Calculated properties

Task: estimate the HSE06 on r2SCAN geometries result for an O atom (neighbours Ga at 1.84 Å (which has 4 O), Ga at 1.88 Å (3 O), In at 2.07 Å (5 O); 2.97 Å from the defect) at an O vacancy (charge 0; the missing O was bonded to 1 In, 1 Ga and 1 Zn; nearest metals Ga at 1.5 Å, Zn at 1.7 Å, In at 2.3 Å, Zn at 3.0 Å and Zn at 3.2 Å) in underdense amorphous InGaZnO4 of density 5.24 g/cm³ (remark: such values missed their lab check; a learned potential made the glass; the structure isn't a minimum in HSE06).
Answer: quadrupole coupling C_Q of ¹⁷O 5.50 MHz and field-gradient asymmetry η 0.35

Q: What does HSE06 ΔSCF on r2SCAN+rVV10 geometries give for a Cl atom (in Cl4HMoO; bonded to Mo; one of 4 alike) of the adsorbed product of the step O-H* + MoOCl4 → O-MoCl4(OH)* on (101) surface of α-cristobalite SiO2 with a single-silanol density of 4.9 nm⁻² (adsorption density 0.61 nm⁻²) (remark: its lab check passed, but had no case like this; the product may have lower forms)?
A: The core-level Cl 2p3/2 binding energy (from the vacuum level of the adsorbate-free surface, calibrated to one measured line) is 204.64 eV.

Task: estimate the r2SCAN+rVV10 result for a 3-atom Ta cluster on Ru(0001) (lowest form found, unreacted with the surface) (remark: this method missed its lab check).
Answer: binding energy per atom against isolated adatoms (positive if bound) -0.09 eV, energy to detach one atom as an isolated adatom -0.05 eV, energy per atom relative to the bulk metal 0.34 eV and binding energy per atom against free atoms (positive if bound) 7.96 eV

Q: What does r2SCAN+rVV10 give for a substrate-free Hf0.5Zr0.5O2 film 6 cation layers thick, cut parallel to the (010) plane of the antipolar Pbca crystal (indexing cell: 10.0 × 5.2 × 5.1 Å, cation order: alternating Hf/Zr planes, biaxial strain: -1.5%, adsorbates: none) (remark: this method missed its lab check)?
A: The change from the bulk in the spacing between cation layers 1 and 2 (counted from the face with the higher vacuum level) is -1.6 %, the change from the bulk in the spacing between cation layers 2 and 3 (counted from the face with the higher vacuum level) is 0.7 %, the change from the bulk in the spacing between cation layers 3 and 4 (counted from the face with the higher vacuum level) is -0.2 %, the change from the bulk in the spacing between cation layers 4 and 5 (counted from the face with the higher vacuum level) is 0.6 % and the change from the bulk in the spacing between cation layers 5 and 6 (counted from the face with the higher vacuum level) is -1.9 %.

Task: estimate the transition-state theory on rev-vdW-DF2//r2SCAN+rVV10 result for the reaction SiH3Cl(g) → SiH3* + Cl* (dissociative adsorption) at the two atoms of one dimer (bare Si and bare Si) on Cl-terminated Si(001)-2×1 (except at the reaction site) (A_cell = 2.36 nm²) (remark: r2SCAN+rVV10 missed its lab check on barriers).
Answer: log10 of the rate constant of crossing the barrier in s⁻¹ (from the adsorbed state, 1000 °C) 11.3

Task: estimate the rev-vdW-DF2 result for CH2NH2 on the (111) surface of molybdenum.
Answer: shortest bond from adsorbate C to surface Mo 2.27 Å, shortest bond from adsorbate N to surface Mo 2.28 Å, longest C-H bond length within the adsorbate 1.13 Å, C-N bond length within the adsorbate 1.49 Å and N-H bond length within the adsorbate 1.03 Å

Task: estimate the one-shot HSE06 on r2SCAN+rVV10 orbitals and geometries result for an isolated slab with 6 metal-atom layers built from bulk ferroelectric Pca21 HfO2 in the (100) orientation (P ∥ c, 2 NH3(ads) per face, 25 Å² cell) (remark: not checked against measurements; it may have no barrier to the lower form; sensitive to the arrangement of H; only metastable).
Answer: change in ionisation energy from the bare film (from the bulk band edge, mean of both faces) -3.32 eV